Calculated properties

| compound | symmetry | case | functional | remark | result |
|---|---|---|---|---|---|
| Ti(CH3CH(CH3)O)4 adsorbed on Si-terminated C54-TiSi2(111) precovered with 3.3 N(CH3)2 per nm² | - | 1.82 nm² cell | RPBE//rev-vdW-DF2 | the same calculation in rev-vdW-DF2 missed its lab check on clean surfaces | chemisorption or physisorption energy (negative if bound) 0.45 eV |
| vacuum-separated HfO2 (101) slab containing 8 cation planes and constructed from the non-centrosymmetric orthorhombic structure (space group Pca2_1) | - | polar axis along c, 3 HCl adsorbed on each surface per 36 Å² cell | r2SCAN+rVV10 | not checked against measurements; it may have no barrier to the lower form; sensitive to the arrangement of H; only metastable; the k-mesh can miss a band edge | bulk-referenced electron affinity (positive polarization face) 3.64 eV; bulk-based EA of the negatively polarized surface 4.23 eV |
| Si dangling-bond defect of the Si_2O≡Si type near the interface of HfO2 on Si(001) | - | 0.6 Å into the Si from interface 2, the lower (001) face of Si against HfO2, total charge 0, reaction: Si-H + H2O → Si-OH + H2 | HSE06 + transition-state theory with a kT/h prefactor | one path at one site in one model; more than one step, with one saddle converged; not checked against measurements | log10 of the ZPE-corrected forward rate constant in s⁻¹ at 125 °C -7.2; log10 of the ZPE-corrected forward rate constant in s⁻¹ at 400 °C 1.3; decadic logarithm of the ZPVE-corrected rate constant of the reverse reaction in s⁻¹ at 125 °C -18.8; decadic logarithm of the ZPVE-corrected rate constant of the reverse reaction in s⁻¹ at 400 °C -5.6 |
| crystalline GaAlAs2 (P-4m2) with 6.8×10²⁰ cm⁻³ of C impurities at 3.12% As-site occupancy | - | ordered-alloy model without spin-orbit coupling, periodic arrangement of neutral dopant atoms, undoped bulk r2SCAN cell dimensions | r2SCAN | not checked against measurements | energy of the zone-centre electron valley measured from the conduction-band edge, without doping 0.074 eV; shift of the Γ-point conduction band valley relative to EC after doping -0.078 eV; conduction valley energy at k = 0.94·M (from Γ) relative to the CBM in the undoped host 0.304 eV; doping-induced change in the energy of the electron valley at 0.94 along the Γ→M line above the conduction band edge 0.029 eV |
| dissociation of gaseous As(CF3)2 into As(CF3) and CF3 | - | - | CCSD(T)//ωB97X-D3(BJ) | not checked against measurements | BDE at 0 K 2.42 eV |
| neighbouring Nb_Mo + O_Te defect pair in a free-standing 2H-MoTe2 monolayer | - | - | HSE06 | such sites, shapes and spins missed their lab check | Bader charge on Nb (q = -1) 1.44 e; d_min(O–Nb) in charge state -1 2.03 angstrom; Bader charge on O (q = -1) -1.17 e |
| vacant C site near the interface of SiO2 on 4H-SiC(11-20) | - | 0.7 Å into the 4H-SiC from interface 1, at a site bonded to 4 Si, Fermi level at the VBM of 4H-SiC, against graphite | HSE06 | one site in one model; includes a wider rearrangement of the stack; not checked against measurements | formation energy (q = +1) 1.04 eV; formation energy (q = -1) 5.32 eV; formation energy (q = -2) 8.28 eV |
| non-crystalline In–Ga–Zn oxide with [In]:[Ga]:[Zn] = 5:1:3 | - | Zn atom (bonded to 4 O; 2.76 Å from the defect) at an O vacancy (charge +2; the missing O was bonded to 2 In and 2 Zn; nearest metals In at 2.1 Å, Zn at 2.2 Å, In at 2.6 Å, Zn at 2.8 Å and In at 3.4 Å) | r2SCAN | not checked against measurements; a learned potential made the glass; without the cell's charged background, about 0.2 eV higher per unit of positive charge; with the core hole its sign may differ | Zn 1s BE shift (initial state only) vs. mean Zn BE of the defect-free film 0.20 eV; Zn 1s BE shift (initial state only, same atom, defective minus pristine) 0.30 eV |
| glassy ZrSiO4 | - | reaction Zr-O + NH3 → Zr-NH2 + H-O of one molecule with one Zr-O bond, one typical reaction site, bond length 2.19 Å, first shell of the attacked Zr: 7 O, of the leaving O: 1 Si and 2 Zr at 102° and 105° to the bond | r2SCAN+rVV10 | barely checked against measurements; a learned potential made the glass; other bonds change too; probably about 0.2 eV too low, to judge by coupled cluster on molecules; the search is unsure in glasses with a metal; leaves out any barrier to the bond's final parting; includes a lasting rearrangement of the glass | TS energy (relative to the isolated molecule and bare glass) 1.82 eV |
| non-crystalline In–Ga–Zn oxide with [In]:[Ga]:[Zn] = 1:1:4 | - | O atom (bonded to 2 In and 2 Zn; 3.33 Å from the defect) at an O vacancy holding one H (charge +1; as H on metal; the missing O was bonded to 1 In and 2 Zn; nearest metals Zn at 1.7 Å, Zn at 1.7 Å, Zn at 2.8 Å, In at 3.0 Å and In at 3.3 Å) | r2SCAN | not checked against measurements; a learned potential made the glass; includes a lasting rearrangement of the glass; without the cell's charged background, about 0.2 eV higher per unit of positive charge; with the core hole its sign may differ | O 1s BE shift (initial state only) vs. mean O BE of the defect-free film 0.23 eV; O 1s BE shift (initial state only, same atom, defective minus pristine) -0.20 eV |
| single Rh adatom at a close-packed step on vicinal Nb(110) | - | - | RPBE | the slab's magnetism may be an artefact | relative energy of the lower-edge step site (terrace = 0) -0.483 eV |
| clean rutile SnO2(110) surface | - | surface O atom (bonded to 2 Sn, and to Si of the adsorbate; level with the adsorbate-free surface's top heavy atom) beside reacted SiMe3Cl (split into C3H9Si (on O) and Cl (on Sn)), θ = 0.78 nm⁻² | r2SCAN+rVV10 | other products may be lower | d(O–Sn) 2.12 angstrom; O(surface)-Si(adsorbate) bond distance 1.71 angstrom |
| H-passivated Si(001)-2×1 | - | neutral Ga atom on Si's site, computational cell spanning 2.36 nm^2 | HSE06-D3(BJ)//r2SCAN+rVV10 | its k-points omit Γ, so the gap may be too wide | computed gap of the thin slab with its surface states (with Ga in the top atomic layer, without that site's H) 1.74 eV; highest occupied level of the slab (with Ga in the top atomic layer, without that site's H, relative to vacuum) -5.16 eV; lowest unoccupied level of the slab (with Ga in the top atomic layer, without that site's H, relative to vacuum) -3.43 eV |
| TiSi | Pnma | Ru migration by the vacancy mechanism, on Ti's site, paired with a vacancy of Ti, axes b < c < a | optB86b-vdW on r2SCAN geometries | the same calculation in r2SCAN missed its lab check | Q at fixed vacancy concentration 2.73 eV |
| non-crystalline In-Ga oxide of metal composition In:Ga = 3:1 | - | O atom (bonded to 1 In and 2 Ga at 1.81 to 2.20 Å), quenched sample no. 5, free of defects | r2SCAN with semicore states | such values missed their lab check; a learned potential made the glass | ¹⁷O quadrupole coupling constant (C_Q) 5.50 MHz |
| hydroxylated m-ZrO2(-111) at a bridging OH coverage of 4.5 nm⁻² | - | O atom (bonded to C, and to Zr of the surface) of intact adsorbed CoCp(CO)2, θ = 0.75 nm⁻² | r2SCAN ΔSCF on r2SCAN+rVV10 geometries | not checked against measurements | initial-state part of the O 1s shift (relative to O bonded to C in gaseous CoCp(CO)2) 0.79 eV |